First-principles data

Formula	Space group	Method	Remark	Result
Cu2MgSiTe4	I-42m	r²SCAN + SOC	The undoped crystal's own electrons and holes change the coefficient by 10 μV/K or more up to 10¹⁸ per cm³ at 900 K, and the second set's often at heavier doping and lower temperature too. Those values hang on the gap, and on giving electrons and holes the same relaxation time. r2SCAN usually makes a gap too narrow. HSE06 gives these bands a gap of 1.37 eV	undoped conductivity over relaxation time (a, 600 K) 0.0011 ×10¹⁸ per Ω m s; undoped conductivity over relaxation time (a, 900 K) 0.036 ×10¹⁸ per Ω m s; undoped conductivity over relaxation time (c, 600 K) 0.00083 ×10¹⁸ per Ω m s; undoped conductivity over relaxation time (c, 900 K) 0.026 ×10¹⁸ per Ω m s
Ba2ZnBi2	Ibam	HSE06 + SOC	-	undoped conductivity over relaxation time (a, 300 K) 3.5 ×10¹⁸ per Ω m s; undoped conductivity over relaxation time (a, 600 K) 5.6 ×10¹⁸ per Ω m s; undoped conductivity over relaxation time (a, 900 K) 8.5 ×10¹⁸ per Ω m s; undoped conductivity over relaxation time (b, 300 K) 6.0 ×10¹⁸ per Ω m s; undoped conductivity over relaxation time (b, 600 K) 8.6 ×10¹⁸ per Ω m s; undoped conductivity over relaxation time (b, 900 K) 11 ×10¹⁸ per Ω m s
Ag2GeTe2S	Cmc21	HSE06 + SOC	-	undoped conductivity over relaxation time (600 K) 0.011 ×10¹⁸ per Ω m s; undoped conductivity over relaxation time (900 K) 0.13 ×10¹⁸ per Ω m s
Ag2TiTeO6	R3	r²SCAN + SOC	The undoped crystal's own electrons and holes change the coefficient by 10 μV/K or more up to 10¹⁸ per cm³ at 900 K, and the second set's often at heavier doping and lower temperature too. Those values hang on the gap, and on giving electrons and holes the same relaxation time. r2SCAN usually makes a gap too narrow. HSE06 gives these bands a gap of 2.41 eV	undoped conductivity over relaxation time (a, 900 K) 0.0094 ×10¹⁸ per Ω m s; undoped conductivity over relaxation time (c, 900 K) 0.0031 ×10¹⁸ per Ω m s